DFT results

Formula & Symmetry & Functional & Remark & Result \\
\hline
ZnCoP$_{2}$O$_{7}$ & No. 14 & r2SCAN+U & - & elastic constant C$_{44}$ 59.0 GPa; elastic constant C$_{55}$ 60.8 GPa; elastic constant C$_{66}$ 48.2 GPa; elastic constant C$_{15}$ -18.3 GPa; elastic constant C$_{25}$ -18.8 GPa; elastic constant C$_{35}$ 7.1 GPa \\
intermetallic GaBi & No. 11 & r2SCAN+rVV10 & metallic, and in good metals electrons carry most of the heat & B/G 7.25; P-wave velocity V$_{P}$ 2.61 km/s; transverse sound velocity 0.89 km/s; mean sound velocity v$_{m}$ 1.01 km/s; Debye characteristic temperature 102 K; theoretical minimum κ$_{L}$ 0.28 W m⁻¹ K⁻¹ \\